DFT results

| Formula | Space group | Case | Theory | Remark | Result |
|---|---|---|---|---|---|
| In4GaAs4Sb | I-4m2 | +0.75% biaxial strain in the (001) plane | PBE0 | - | calculated band gap 0.60 eV |
| NiMn | R-3m | - | HSE06 | - | total magnetic moment per atom 2.42 μB/atom |
| ZnHg3S2Te2 | R3m | - | PBEsol | - | cell volume per atom 28.2 Å3/atom |
| CdZn3S4 | Amm2 | +0.8% (001) biaxial strain | PBEsol | - | cell volume per atom 20.6 Å3/atom |
| Cd4SSeTe2 | P3m1 | - | Stillinger-Weber (force field) | - | cell volume per atom 29.9 Å3/atom |
| W2IrPt | Pmmm | - | PET-OMat-S (machine-learned potential) | - | cell volume per atom 15.4 Å3/atom |
| ZrTiCu | I4mm | - | HSE06 | - | formation energy per atom -0.09 eV atom⁻¹ |
| CdZn4S2Te3 | R3m | +1.6% equibiaxial strain in (10-10), other strain components zero | MACE-MPA-0+D3(BJ) (machine-learned potential) | without LO-TO splitting | highest-frequency Γ mode without LO–TO splitting 283 cm-1 |
| KNa2BiBr6 | R3 | +0.8% biaxial strain in the (0001) plane | HSE06 | without LO-TO splitting | highest-frequency Γ mode without LO–TO splitting 161 cm-1 |
| Ra2SeF2 | I4/mmm | - | r²SCAN | - | maximum zone-centre phonon frequency ω_max of the modelled cell 280.4 cm-1 |
| SrCuPtGe2 | I-4m2 | - | PBEsol | without LO-TO splitting | highest-frequency Γ mode without LO–TO splitting 213 cm-1 |
| Fe2Pd3Cu | P4/mmm | same cell size and shape as Fe2Pd3Au | r²SCAN | - | wavenumber of the lowest-lying optical phonon at the Brillouin zone centre (negative if imaginary) 64.81 cm-1 |
| PbZnHg2S4 | I-42m | - | GLLB-SC | - | effective mass of electrons 0.33 mₑ |
| K2Li2SnTe4 | Fmm2 | +3.6% (001) biaxial strain | r²SCAN | - | longest Sn bond length in the first coordination shell 2.790 angstrom; lattice strain Δd/d_0 of the (001) planes -1.067 % |
| Ag2CdGeSe2S2 | C2 | - | r²SCAN | - | mass density 5.257 g/cm³; average nearest-neighbor distance 2.386 angstrom; lattice parameter a 13.20 angstrom; b-axis lattice constant 5.727 angstrom; c lattice constant 5.750 angstrom; lattice parameter β (conventional cell) 115.1 ° |
| BeMn3Se4 | R3m | - | SOGGA | not the ground state | total magnetic moment per atom 1.86 μB/atom |
| cubic perovskite CsYbCl3 | Pm-3m | - | r²SCAN | without LO-TO splitting | highest-frequency Γ mode without LO–TO splitting 236 cm-1 |
| Rb2WOCl5 | I4mm | +1.5% uniaxial strain along [001] | r²SCAN+D3(BJ) | - | N(E) within ~0.2 eV of E_F 0.416 states/eV per atom; strain energy E_s 0.297 meV/atom; σ_uniaxial (tensile > 0) 0.277 GPa |
| In3PSb2 | I-4m2 | - | PBEsol | - | cell volume per atom 31.3 Å3/atom |
| NbPd | P4/mmm | - | PBEsol | - | formation energy per atom -0.34 eV atom⁻¹ |
| CrTiSiC3 | P3m1 | same cell size and shape as WTiSiC3 | MACE-MPA-0 (machine-learned potential) | without LO-TO splitting | highest-frequency Γ mode without LO–TO splitting 573 cm-1 |
| CdZn7S4Se4 | P3m1 | - | PBEsol | without LO-TO splitting | highest-frequency Γ mode without LO–TO splitting 330 cm-1 |
| Mg2ZrTiO6 | C2/m | - | revPBE0 | - | calculated band gap 4.68 eV |
| Rb2MgCdF6 | Fm-3m | +2.25% (001) biaxial strain | PBEsol | without LO-TO splitting | highest-frequency Γ mode without LO–TO splitting 471 cm-1 |